DFT results

Rb2PdI6 in I4/m
functional: PBEsol
remark: doubtful: it relaxed to a cell whose proportions differ from the given one's by over 8%
calculated E_gap: 0.3 eV

Ta5Cu in No. 2
functional: HSE12s
calculated E_gap: 0.0 eV